First-principles data

Compound & Case & Functional & Remark & Adatom detachment energy (one atom, final state an isolated adatom) [eV] \\
\hline
Zn_5 on Mo(110)-(2×1)-O (0.5 ML, threefold hollow sites) & most stable structure located, not reacted with the substrate & r²SCAN+rVV10 & this method missed its lab check; a larger cell may hold a lower, longer shape; rests on an intact structure that is metastable against reacting with the surface; the flat form isn't level & 0.51 \\
4-atom aluminum cluster supported on β-Si3N4(10-10) bearing 4.5 NH2 and 4.5 NH per square nanometre & most stable structure located, not reacted with the substrate & PBEsol & the same calculation in r2SCAN+rVV10 missed its lab check; may include a change of the surface itself; an atom lies within the surface & 1.86 \\